Simulation summary

compound, symmetry, system, method, remark, result
SrSn2As2, R-3m, -0.8% biaxial strain in the (0001) plane, PBEsol, -, E(ε) − E(0) 1.180 meV/atom; avg. in-plane stress (+ = tension) -0.857 GPa
Ni2Al, "P-3m1, #164", -1% equibiaxial strain in (11-20), PET-OMAD-S (machine-learned potential), -, E(ε) − E(0) 2.438 meV/atom; avg. in-plane stress (+ = tension) -3.536 GPa
Mg2STe, "P3m1, #156", -1% equibiaxial strain in (11-20), PBEsol, -, E(ε) − E(0) 1.141 meV/atom; avg. in-plane stress (+ = tension) -0.578 GPa
Ga8TeSe7, "P3m1, #156", +1.5% strain applied along the [11-20] axis, PBE+D3(BJ), -, E(ε) − E(0) 1.297 meV/atom; uniaxial normal stress (compression negative) 1.174 GPa
KLiTa2O6, "C2, #5", "under biaxial strain of +2% in the (010) plane, other dimensions fixed", PBEsol, -, E(ε) − E(0) 5.141 meV/atom; avg. in-plane stress (+ = tension) 3.208 GPa
Sc2InGaO6, Cm, -0.75% uniaxial strain along [010], PBE, -, E(ε) − E(0) 0.184 meV/atom; uniaxial normal stress (compression negative) -0.290 GPa
In2GaAlO6, P-6m2, +2.25% uniaxial strain along [0001], PBEsol, -, E(ε) − E(0) 3.558 meV/atom; uniaxial normal stress (compression negative) 4.784 GPa
CaMoS2Cl, I-4m2, -1.5% uniaxial strain along [100], LDA, doubtful, E(ε) − E(0) 1.261 meV/atom